Calculated properties

Formula & System & Theory & Remark & Decrease in the lattice contribution to the thermal conductivity at 300 K [%] & Excess thermal resistivity at 300 K [m K/kW] \\
\hline
3C-silicon carbide & substitutional Ga impurity at the C site, charge +2, 3 unpaired electrons, no free-carrier scattering, 1e20 defects/cm³ & PBEsol (partly with r²SCAN force constants) + T-matrix and Boltzmann transport & the same calculation in r2SCAN missed its lab check on dopants that give free carriers; the defect's scattering is probably a little low; leaves out scattering by the defect's spin or reorientation; may not be converged in the phonon mesh; from a small supercell, whose images affect the defect strongly & 61 & 3.2 \\